When an m-Hf0.5Zr0.5O2 (010) slab in vacuum (P21/c, 6 cation layers) (alternating Hf and Zr planes, 2 H2O adsorbed per 27 Å² cell on each surface) is calculated with PBEsol on r2SCAN+rVV10 geometries (remark: not checked against measurements; sensitive to the arrangement of H), the magnitude of the difference between its faces' vacuum levels is 0.02 eV.
When a free-standing (110) film of 8 cation layers cut from monoclinic (P21/c) ZrO2 (with 3 H2O taken up on each face per 39 Å² cell) is calculated with PBEsol on r2SCAN+rVV10 geometries (remark: not checked against measurements; sensitive to the arrangement of H), the magnitude of the difference between its faces' vacuum levels is 0.01 eV.
We ran PBEsol on r2SCAN+rVV10 geometries on a free-standing (110) film of 4 cation layers cut from non-polar orthorhombic (Pbcn) HfO2 (indexed on a 4.9 × 5.7 × 5.2 Å cell, with 3 H2O taken up on each face per 39 Å² cell) (remark: not checked against measurements; some molecules are loosely bound and turn easily; sensitive to the arrangement of H) and found that its magnitude of the difference between its faces' vacuum levels is 0.01 eV.
We ran PBEsol on r2SCAN+rVV10 geometries on an unsupported (100) thin film of brookite-phase TiO2 with 6 cation layers (top and bottom surfaces each with 1 NH3 added per 28 Å², Miller indices of the 9.2 × 5.4 × 5.1 Å cell) (remark: not checked against measurements; sensitive to the arrangement of H) and found that its magnitude of the difference between its faces' vacuum levels is 0.00 eV.